In-Ga-Zn oxide (amorphous, 1:1:4 metal atomic ratio), Zn atom (bonded to 4 O at 1.88 to 2.04 Å), undefected host, quenched structure no. 4
functional: HSE06 on r2SCAN geometries
remark: such values missed their lab check; a learned potential made the glass
QCC C_Q for Zn-67: 24.8 MHz